Computed values

formula	space group	theory	remark	mixing energy relative to PtNi₆ and PtCu₆ in the R-3 structure [meV atom⁻¹]
PtCu₄Ni₂	P-1	N12	doubtful: it includes the strain energy of another functional's geometry	2.859